When orthorhombic ordered In0.4Ga0.4Al0.2Sb (C2221, #20) is calculated with r2SCAN, the hole mass (harmonic mean over directions) is 0.077 m_e and the energy relative to the I-4m2 order is -1.984 meV/atom.

We ran RPA@r²SCAN on tetragonal NaAgGaBO4 (I-4, #82) and found that its formation energy is -1.9 eV/atom.